Computed values

Crystal; Symmetry; Theory; Formation energy [eV per atom]
Tl₃CeY₂S₆; C2/m; r2SCAN+rVV10; -1.71
Sr₂Pd₃Ga₄Al; P-4m2; r2SCAN; -0.67